clean (111) surface of copper, reaction [C6H5N]H* + Ta(NMe2)5 → [C6H5N]Ta(NMe2)4* + HNMe2 (Ta(NMe2)5 = pentakis(dimethylamido)tantalum) at a full inhibitor layer of aniline (bound by aniline → C6H6N* + ½ H2; 5.4 per nm²), 1.48 nm² of surface per supercell by rev-vdW-DF2//r²SCAN+rVV10 (remark: not checked against measurements; a lower path may exist; an inhibitor lifts off the surface, over an unknown barrier; from a constrained structure, not a true saddle; includes a rearrangement of the surface; its electronic state is in doubt) => energy of the transition state with respect to the separated reactants 7.77 eV, energy barrier with respect to the adsorbed state 8.33 eV
W(110) with a (2×1) overlayer of 0.5 ML O in threefold hollow sites, reaction Hf(NMe2)4 → C8H23HfN4* + H* (by C-H scission, on the surface's metal atoms; Hf(NMe2)4 = tetrakis(dimethylamido)hafnium) at a full inhibitor layer of aniline (bound by aniline → C6H6N* + ½ H2; 3.5 per nm²), 1.70 nm² of surface per supercell by r²SCAN+rVV10 (remark: not checked against measurements) => energy of the transition state with respect to the separated reactants 1.04 eV, energy barrier with respect to the adsorbed state 1.71 eV, ΔE_TS, inhibited minus uninhibited surface, each at its best site 3.44 eV
clean TiN(100), reaction [C4H9S]* + CCTBA → [C4H9S]Co2(CO)5(C6H10)* + CO (CCTBA = dicobalt hexacarbonyl tert-butylacetylene) at a full inhibitor layer of butanethiol (bound by BuSH → C4H9S* + ½ H2; 5.6 per nm²), 1.78 nm² of surface per supercell by optB88-vdW//r²SCAN+rVV10 (remark: not checked against measurements; from a constrained structure, not a true saddle; the reference layer relaxed to a lower form) => energy of the transition state with respect to the separated reactants 5.51 eV
bare Ru(0001), reaction [C3H3N2]* + Ru(tmm)(CO)3 → [C3H3N2]Ru(tmm)(CO)2* + CO (Ru(tmm)(CO)3 = tricarbonyl(trimethylenemethane)ruthenium) at a full inhibitor layer of imidazole (bound by imidazole → C3H3N2* + ½ H2; 4.4 per nm²), less one molecule per cell,, 1.57 nm² cell by rev-vdW-DF2//r²SCAN+rVV10 (remark: not checked against measurements; from a constrained structure, not a true saddle; other bonds change too; the top may be a constrained point on the way into the layer) => energy of the transition state with respect to the separated reactants 1.11 eV, energy barrier with respect to the adsorbed state 1.76 eV
amorphous SiO₂ surface with an OH density of 4.1 nm⁻², reaction O-H* + MoO2Cl2 → O-MoO2Cl* + HCl at a full inhibitor layer of phenylphosphonic acid (bound by PhPO3H2 + OH* → PC6H6O3* + H2O; 3.4 per nm²), less one molecule per cell,, 1.45 nm² of surface per supercell by HSE06-D3(BJ)//r²SCAN+rVV10 (remark: not checked against measurements; one patch of a glass that a learned potential made; the slab has a lower form) => energy of the transition state with respect to the separated reactants 0.02 eV, energy barrier with respect to the adsorbed state 1.56 eV, ΔE, separated reactants → adsorbed products -0.01 eV, energy of the separated products relative to the separated reactants -0.04 eV
amorphous HfO₂ surface with an OH density of 6.7 nm⁻², reaction Hf(NMe2)4 → HfC8H24N4(H)* (in which the surface's O-H bond parts, with what it took from the surface in brackets; Hf(NMe2)4 = tetrakis(dimethylamido)hafnium) at a full inhibitor layer of benzotriazole (bound by benzotriazole + OH* → C6H4N3* + H2O; 4.2 per nm²), 1.19 nm² of surface per supercell by HSE06-D3(BJ)//r²SCAN+rVV10 (remark: not checked against measurements; one patch of a glass that a learned potential made; the inhibitors move aside, over an unknown barrier) => energy of the transition state with respect to the separated reactants 1.69 eV, energy barrier with respect to the adsorbed state 2.54 eV
hydroxylated hexagonal La₂O₃(0001) (10.0 OH/nm²), reaction O-H* + MoF6 → O-MoF5* + HF (with that O pulled off the surface in the product's settled form), 1.20 nm² of surface per supercell by optB88-vdW//r²SCAN+rVV10 (remark: r2SCAN+rVV10 missed its lab check on barriers; a higher saddle may lie on the way; an unconfirmed saddle; the slab has a lower form; the surface has many forms, and lower ones may exist) => energy of the transition state with respect to the separated reactants -1.60 eV
amorphous Al₂O₃ surface with an OH density of 7.2 nm⁻², reaction O-H* + MoCl5 → O-MoCl4* + HCl at a full inhibitor layer of benzoic acid (bound by PhCOOH + OH* → C7H5O2* + H2O; 4.5 per nm²), 1.11 nm² of surface per supercell by HSE06-D3(BJ)//r²SCAN+rVV10 (remark: not checked against measurements; from a constrained structure, not a true saddle; one patch of a glass that a learned potential made; the slab has a lower form) => energy of the transition state with respect to the separated reactants 4.15 eV, ΔE_TS, inhibited minus uninhibited surface, each at its best site 5.60 eV